{"formula": "Ti2Co2NiCuInSn", "sg": "Pmm2, No. 25", "case": "double counting: fixed, bands: r2scan, kelvin: 600", "xc": "r2SCAN+DMFT at 600 K with a fixed double counting, paramagnetic", "paramagnet's gap by DMFT [eV]": 0.0, "paramagnet's largest lasting local moment along one axis by DMFT [μB]": 0.53, "largest instantaneous local moment along one axis by DMFT [μB]": 1.58}
{"formula": "filled skutterudite Fe4TlSb12", "case": "double counting: fixed, kelvin: 600", "xc": "PBEsol+DMFT at 600 K with a fixed double counting, paramagnetic", "paramagnet's gap by DMFT [eV]": 0.0, "mass enhancement by DMFT": 1.80, "electronic heat capacity coefficient γ by DMFT, per formula unit [mJ/(mol K²)]": 163.1, "lasting local moment by DMFT [μB]": 0.90, "instantaneous local moment by DMFT [μB]": 1.84}
{"formula": "NbCo2 intermetallic", "sg": "C2/m, No. 12", "case": "double counting: fixed, bands: r2scan, kelvin: 600", "xc": "r2SCAN+DMFT at 600 K with a fixed double counting, paramagnetic", "paramagnet's gap by DMFT [eV]": 0.0, "paramagnet's largest lasting local moment along one axis by DMFT [μB]": 0.60, "largest instantaneous local moment along one axis by DMFT [μB]": 1.72, "measured": "NbCo2 (MgCu2 type, Fd-3m): band gap = 0 eV (a metal, no gap)"}
{"formula": "ZrMnFe", "sg": "P3m1", "xc": "PBEsol+DMFT at 600 K with a fixed double counting, paramagnetic", "paramagnet's gap by DMFT [eV]": 0.0, "mass enhancement by DMFT": 2.50, "electronic heat capacity coefficient γ by DMFT, per formula unit [mJ/(mol K²)]": 40.7, "instantaneous local moment by DMFT [μB]": 2.67, "lasting local moment by DMFT [μB]": 1.80}
{"formula": "Ti2ReIr intermetallic", "sg": "Fm-3m, No. 225", "case": "double counting: fixed, bands: r2scan, kelvin: 600", "xc": "r2SCAN+DMFT at 600 K with a fixed double counting, paramagnetic", "paramagnet's gap by DMFT [eV]": 0.0, "mass enhancement by DMFT": 1.05, "paramagnet's largest lasting local moment along one axis by DMFT [μB]": 0.00}
{"formula": "scandium iron gallium germanide Sc3Fe3GaGe2", "sg": "P-62m, No. 189", "case": "double counting: fixed, bands: pbesol, kelvin: 600", "xc": "PBEsol+DMFT at 600 K with a fixed double counting, paramagnetic", "paramagnet's gap by DMFT [eV]": 0.0, "mass enhancement by DMFT": 2.87, "electronic heat capacity coefficient γ by DMFT, per formula unit [mJ/(mol K²)]": 106.0, "paramagnet's largest lasting local moment along one axis by DMFT [μB]": 1.54, "largest instantaneous local moment along one axis by DMFT [μB]": 2.23}
{"formula": "tetragonal FeS", "case": "double counting: fixed, bands: r2scan, kelvin: 600", "xc": "r2SCAN+DMFT at 600 K with a fixed double counting, paramagnetic", "paramagnet's gap by DMFT [eV]": 0.0, "paramagnet's largest lasting local moment along one axis by DMFT [μB]": 0.76, "largest instantaneous local moment along one axis by DMFT [μB]": 2.09, "measured": "FeS (phase not stated): band gap = 0.1 eV"}
{"formula": "Ca2CoSn5 intermetallic", "sg": "I-42d, No. 122", "case": "double counting: fixed, bands: pbesol, kelvin: 600", "xc": "PBEsol+DMFT at 600 K with a fixed double counting, paramagnetic", "paramagnet's gap by DMFT [eV]": 0.0, "mass enhancement by DMFT": 1.13, "electronic heat capacity coefficient γ by DMFT, per formula unit [mJ/(mol K²)]": 7.2, "paramagnet's largest lasting local moment along one axis by DMFT [μB]": 0.12, "largest instantaneous local moment along one axis by DMFT [μB]": 1.35}